Calculated properties

1. Na3Tl3VCl8 (sodium thallium vanadium chloride) [R-3m, #166]: r2SCAN+U+rVV10 electron band mass 0.64 m0